First-principles data

When Y5SbBi4 (Immm) is calculated with SCAN (remark: doubtful: it includes the strain energy of another functional's geometry), the ΔHf is -1.13 eV atom⁻¹.

When CaBi2HfO6 (R3) is calculated with DFT (r2SCAN), the ΔHf is -2.41 eV atom⁻¹.

When ordered GaMo0.5W0.5O4F (#115) is calculated with hybrid DFT (HSE06), the ΔHf is -2.12 eV atom⁻¹.

When SrAl2SiSn (#156) is calculated with r²SCAN+SOC, the ΔHf is -0.31 eV atom⁻¹.

We ran PET-MAD-S 1.6 (machine-learned potential) on magnesium hexafluorotitanate (MgTiF6) (#148) and found that its ΔHf is -3.79 eV atom⁻¹.

We ran DFT (r2SCAN) on NiAu2 (#139) and found that its ΔHf is 0.08 eV atom⁻¹.

When La3Y3Bi3Te2Se (#8) is calculated with DFT-PBEsol, the ΔHf is -1.33 eV atom⁻¹.

We ran SevenNet-l3i5 (machine-learned potential) on CsSrCO3F (#187) and found that its ΔHf is -2.44 eV atom⁻¹.

When Mg3ZnSe4 (Cmmm) is calculated with hybrid DFT (HSE06), the ΔHf is -1.18 eV atom⁻¹.

We ran DFT (LDA) on BiSb3STe5 (R3m) and found that its ΔHf is -0.16 eV atom⁻¹.

When Ag5BiF8 (#12) is calculated with PET-MAD-S 1.6 (machine-learned potential), the ΔHf is -1.52 eV atom⁻¹.

We ran r²SCAN+rVV10 on GaAl2BP4 (#25) and found that its ΔHf is -0.46 eV atom⁻¹.